DFT results

With r2SCAN, we obtain for GaAs (#216) (compression ∥ [100], all other σ_ij = 0) a transverse strain perpendicular to the loading direction and to [010] at 12% compressive strain of 4.4 %, a transverse strain perpendicular to the loading direction and to [010] at 14% compressive strain of 5.3 %, a transverse strain perpendicular to the loading direction and to [010] at 16% compressive strain of 6.2 %, a transverse strain perpendicular to the loading direction and to [010] at 18% compressive strain of 7.1 %, a transverse strain perpendicular to the loading direction and to [010] at 20% compressive strain of 8.1 % and a transverse strain perpendicular to the loading direction and to [010] at 22% compressive strain of 9.1 %.

With r2SCAN, we obtain for TiN (#225) (tensile axis ∥ [210], all other σ_ij = 0) a lateral strain in the [001] direction at 1% elongation of -0.2 %, a lateral strain in the [001] direction at 2.5% elongation of -0.4 %, a lateral strain in the [001] direction at 5% elongation of -0.8 %, a lateral strain in the [001] direction at 7.5% elongation of -1.2 % and a lateral strain in the [001] direction at 10% elongation of -1.6 %.

With r2SCAN, we obtain for W (Im-3m) (under a constant hydrostatic pressure of 4 GPa, in tension along [100], other stresses relaxed, stress and strain counted from the hydrostatic state) a lateral strain in the [010] direction at 15% elongation of -4.4 %, a lateral strain in the [010] direction at 17.5% elongation of -5.4 % and a lateral strain in the [010] direction at 20% elongation of -6.4 %.

With r2SCAN, we obtain for BaTiO₃ (#99) (tetragonal perovskite structure, in tension along [001], other stresses relaxed) (remark: in r2SCAN the structure is unstable, or nearly so, even before it's strained) a transverse strain ε_⊥ orthogonal to [100] and the load under an applied tensile strain of 9.4% of -1.8 %, a transverse strain ε_⊥ orthogonal to [100] and the load under an applied tensile strain of 10% of -1.9 %, a transverse strain ε_⊥ orthogonal to [100] and the load under an applied tensile strain of 10.6% of -2.1 %, a transverse strain ε_⊥ orthogonal to [100] and the load under an applied tensile strain of 11.2% of -2.2 % and a transverse strain ε_⊥ orthogonal to [100] and the load under an applied tensile strain of 11.9% of -2.3 %.